compound & symmetry & case & functional & remark & substitution energy [eV] \\
\hline
CaGe2O5 & P-1 & H substituting for O (site 1 of 5), 1 in 20 & MACE-MPA-0 (machine-learned potential) & doubtful & 3.4 \\
Heusler FeCo$_2$Ge & - & Sn-for-Co substitution, 1 in 16 & r2SCAN & - & 4.3 \\
γ-VH2 & Fm-3m & Sn substituting for V, 1 in 16 & r2SCAN & doubtful & 3.1 \\
3R-AgInO$_2$ & - & Ca-for-Ag substitution, 1 in 7 & r²SCAN+D3(BJ)-ATM & - & -3.2 \\
Sc$_8$Si$_3$Te$_4$Se & R$\bar{3}$m, #166 & Bi-for-Sc substitution (next to 3 Si and 3 Te), 1 in 16 & vdW-DF3-opt1 & doubtful: it includes the strain energy of another functional's geometry & 2.7 \\
chalcopyrite CdGeAs$_2$ & I$\bar{4}$2d, #122 & Sb-for-Ge substitution, 1 in 10 & r²SCAN+SOC & doubtful: it includes the strain energy of another functional's geometry & 1.1 \\
ordered Y$_4$Ge$_{2.5}$Sn$_{0.5}$ & I$\bar{4}$, #82 & As-for-Ge substitution (site 1 of 2), 1 in 10 & vdW-DF2 & - & -0.8 \\
NbMo$_2$ReTe$_8$ & Pmm2, #25 & Se-for-Te substitution (site 4 of 4), 1 in 32 & HSE06 & doubtful: it includes the strain energy of another functional's geometry & -0.5 \\
HPb$_2$PF$_{10}$ & P$\bar{1}$, #2 & Sb-for-Pb substitution, 1 in 4 & MS0 & doubtful: it includes the strain energy of another functional's geometry & 2.6 \\
BaAuAl$_2$Ge & I4mm, #107 & As-for-Ge substitution, 1 in 5 & PBEsol & - & -0.4 \\
SrTi4O8 & R-3m & Y substituting for Sr, 1 in 4 & SevenNet-l3i5 (machine-learned potential) & - & 0.0 \\
TiSn$_3$SSe$_7$ & Pm, #6 & As-for-Se substitution (site 3 of 7), 1 in 14 & rVV10 & doubtful: it relaxed to a cell whose proportions differ from the given one's by over 8% & 1.2 \\
gamma-Nb$_4$N$_3$ & - & Zn-for-Nb substitution (5-fold site), 1 in 20 & PBEsol & - & 2.4 \\
In$_7$As$_5$Sb$_2$ & C2/m, #12 & Se-for-Sb substitution, 1 in 4 & HSE06 & - & -1.5 \\
tetragonal scheelite BiVO$_4$ & - & As-for-vanadium substitution, 1 in 4 & HSE06 & doubtful: it includes the strain energy of another functional's geometry & 3.9 \\
Y$_2$IrSi$_2$ & C2/m, #12 & Ni-for-Si substitution (next to 1 Ir, 1 Si and 7 Y), 1 in 12 & PET-OMat-S (machine-learned potential) & - & 1.3 \\
IrN2 & P21/c & Ta substituting for Ir, 1 in 12 & MACE-MPA-0 (machine-learned potential) & doubtful & -2.6 \\
MgVO$_2$ & C2/m, #12 & Sr-for-Mg substitution, 1 in 8 & HSE06 & doubtful: it includes the strain energy of another functional's geometry & 2.2 \\
ordered Hf$_{0.25}$Zr$_{0.25}$Ti$_{0.5}$Se$_2$ & - & As-for-Se substitution (next to 2 Ti and 1 Zr) in a sheet, 1 in 32 & HSE06 & doubtful: it includes the strain energy of another functional's geometry & 2.1 \\
Ni$_5$Sb$_2$ & P$\bar{1}$, #2 & Sn-for-Sb substitution (10-fold site), 1 in 8 & SevenNet-0 (machine-learned potential) & doubtful & -0.1 \\
LiHFeAsO$_5$ & P$\bar{1}$, #2 & Br-for-O substitution (site 4 of 5), 1 in 20 & r2SCAN & not the ground state & 3.1 \\
Hf$_5$Si$_4$ & P4$_1$2$_1$2, #92 & Ta-for-Hf substitution (6-fold site), 1 in 20 & r²SCAN+SOC & doubtful: it includes the strain energy of another functional's geometry & 0.0 \\
zinc-blende GaP & F-43m & Br substituting for P, 1 in 16 & SevenNet-0 (machine-learned potential) & - & 0.1 \\
Zr$_2$AgIn & P4/mmm, #123 & Pd-for-Ag substitution, 1 in 8 & r2SCAN & - & -1.1 \\